{"formula": "Ni2Si", "case": "(100) film, about 8 Å thick, with Co for the outermost Ni", "xc": "HISS", "density of states within about 0.2 eV of the Fermi level [states/eV per atom]": 0.154, "spin polarisation near the Fermi level [%]": 40.84, "largest spin moment on one atom [μB]": 1.763}
{"formula": "Zr4Zn6Al3Sn3", "sg": "Fmmm", "xc": "SevenNet-l3i5 (machine-learned potential)", "shear modulus (Hill average) [GPa]": 29.01, "Young's modulus (Hill average) [GPa]": 78.10, "highest zone-centre vibration of the computed cell [cm⁻¹]": 276.8, "energy of mixing from Zr2Zn3Al3 and Zr2Zn3Sn3 in the Pmmm structure [meV/atom]": -21.68, "Poisson's ratio (Hill average)": 0.346, "longitudinal speed of sound in a polycrystal [km/s]": 4.254}